Calculated properties

When the (11-20) surface of LiYbPb [P-6m2] (9.7 Å film) is calculated with DFT (LDA), the work function is 3.74 eV.
When the (100) surface of TiMo8 [C2/m] (12.0 Å film) is calculated with DFT-HSE06, the work function is 3.90 eV.